Simulation summary

An In atom (neighbours O at 2.05, 2.08, 2.19, 2.19 and 2.20 Å; nearest metal Zn at 3.03 Å; 4.69 Å from the defect) at an O vacancy (charge +1; the missing O was bonded to 2 Ga and 1 Zn; nearest metals Ga at 1.8 Å, Zn at 2.1 Å, Ga at 2.5 Å, In at 3.4 Å and In at 3.7 Å) in low-density a-InGaZnO4 (ρ = 5.24 g/cm³) was studied in LAK on r2SCAN geometries (remark: a learned potential made the glass; this form is never the stable one in HSE06), where its atomic s spin population ρs in the PAW sphere equals 0.001 electrons, its p spin population ρp inside the atom's PAW sphere equals 0.000 electrons and its on-site d spin population (PAW sphere) equals 0.001 electrons.